First-principles data

formula	case	theory	remark	quadrupole coupling C_Q of ⁶⁷Zn [MHz]	field-gradient asymmetry η
a-InGaZnO4 at a low density of 5.24 g/cm³	Zn atom (bonded to 4 O; 3.94 Å from the defect) at an O vacancy holding one H (charge -1; as H on metal; the missing O was bonded to 1 In, 2 Ga and 1 Zn; nearest metals Zn at 1.6 Å, In at 2.0 Å, Ga at 2.3 Å, In at 3.2 Å and Ga at 3.4 Å)	r²SCAN	such values missed their lab check; a learned potential made the glass; it may ionize in a larger cell; metals trap two of the electrons, and in HSE06 such forms are almost never as stable as charge +1	22.8	0.54